TaSbO₅ (P4/nmm, No. 129)
functional: vdW-DF2
calculated band gap: 2.5 eV

NbTaWMo (Cmm2, No. 35)
functional: r²SCAN+SOC
calculated band gap: 0.0 eV